Calculated properties

At the PBE0-D3(BJ) level, the gas-phase reaction InF3(SMe2) → InF3 + Me2S shows an In-S bond length to the leaving ligand in the reactant of 2.594 Å, a cumulative Wiberg-Mayer bond order of the leaving ligand to the remaining fragment of 0.50, an inverse compliance constant of the breaking bond of 86 N/m, a Bader charge of the leaving ligand in the reactant of 0.23 e and a De (frozen fragment geometries) of 153 kJ mol⁻¹.